HSE06 predicts that O_Se in free-standing monolayer 2H-WSe2 under 2% biaxial tensile strain has a most stable charge state for E_F at midgap of 0.00 e and a q of the only stable charge state of 0.00 e.

r²SCAN+rVV10 predicts that Pt adatom on free-standing monolayer 2H-MoS2 has a most stable charge state for E_F at midgap of 0.00 e.